{"formula": "hydroxylated α-cristobalite SiO2(101) with 4.9 single silanols per nm²", "case": "reaction O-W(NtBu)2(NMe2)* + OH → O-W(NtBu)2(OH)* + NMe2 (ligand's substitution by a radical; following O-H* + W(NtBu)2(NMe2)2 → O-W(NtBu)2(NMe2)* + HNMe2; the grafted W is bonded to one O of the surface), surface supercell of 1.63 nm²", "xc": "transition-state theory on r²SCAN+rVV10", "remark": "not checked against measurements; depends on whether the radical takes a hydrogen bond; the products lie above the transition state; the surface has already gained unpaired spins", "log10 of the rate constant of crossing the barrier in s⁻¹ (from the adsorbed state, 100 °C)": 7.1, "log10 of the rate constant of crossing the barrier in s⁻¹ (from the adsorbed state, 200 °C)": 8.5, "log10 of the rate constant of crossing the barrier in s⁻¹ (from the adsorbed state, 300 °C)": 9.4, "log10 of the rate constant of crossing the barrier in s⁻¹ (from the adsorbed state, 400 °C)": 10.1}